Simulation summary

At the r2SCAN on HSE06 geometries level, a nearest-neighbor Ba(Hf)–F(O) pair in m-HfO2 (charge 0, spin 1/2, on the O site with 3 Hf at a mean 2.08 Å, about C1 symmetry, nucleus: O with 3 Hf at 2.05 to 2.11 Å, 2.66 Å from the atom with the most spin) (remark: this charge is never the stable one; in a test radical the isotropic part was over 25% off the all-electron value) shows a Fermi contact hyperfine coupling a_iso of ¹⁷O of -7.74 MHz and a ¹⁷O dipolar hyperfine coupling T (A∥ = a_iso + 2T) of -4.95 MHz.